formula  space group  system  theory  valence band maximum below the vacuum level [eV]
CsLi$_2$P (cesium lithium phosphide)  Pmmn  (001) facet  r2SCAN  1.3